Computed values

GaN, Fe_Ga–P_N, charge +1, spin 2, about C3v symmetry, nucleus: Ga with 3 N at 1.92 to 1.93 Å and 1 P at 2.26 Å, 3.71 Å from the atom with the most spin, mean of 3 alike by HSE06 (remark: may be spin-contaminated; the isotropic part lacks core polarization) → ⁶⁹Ga principal hyperfine coupling constant (smallest in magnitude) 7.10 MHz, intermediate-magnitude principal value of the ⁶⁹Ga hyperfine tensor 7.35 MHz, principal value of A(⁶⁹Ga) with the greatest magnitude 10.8 MHz
β-Ga2O3 (space group C2/m), Se on O's site, charge +3, spin 1/2, on the O site with 3 Ga at a mean 1.91 Å, about C1 symmetry, nucleus: Ga with 4 O at 1.81 to 1.89 Å, 3.1 Å from the atom with the most spin by HSE06 (remark: this charge is never the stable one; the isotropic part lacks core polarization) → ⁶⁹Ga principal hyperfine coupling constant (smallest in magnitude) -21.5 MHz, intermediate-magnitude principal value of the ⁶⁹Ga hyperfine tensor -22.5 MHz, principal value of A(⁶⁹Ga) with the greatest magnitude -23.0 MHz